With DFT-r2SCAN, we obtain for Zr2MoRh [Fm-3m] a unit cell dimension a of 6.589 Å.
With DFT-r2SCAN, we obtain for TiTaIr2Co4 [P4mm] a unit cell dimension a of 3.726 Å and a cell length c of 7.241 Å.
With DFT-r2SCAN, we obtain for Ti6CuTe2 [P-62m] a unit cell dimension a of 7.108 Å, a cell length c of 3.623 Å, a volumetric mass density of 6.348 g/cc, a nearest-neighbor distance averaged over all atoms of 2.659 Å and a shortest nearest-neighbor distance of 2.471 Å.
Calculations on a tin substitutional on aluminum in Cu2ZnAlSe4 [I-42m, No. 121] (1 in 4) with DFT-r2SCAN yield a unit cell dimension a of 5.561 Å, a cell length c of 11.36 Å, a mean dopant-site bond length (CN = 4) of 2.571 Å and a relative change in volume per atom of 1.664 %.